When Zr₂S (P6₃/mmc) is calculated with OFR2, the volume is 20.0 Å3/atom.

We ran DFT (PBEsol) on Cs2SrZn2SeS3 (Cm) and found that its K0 is 28 GPa.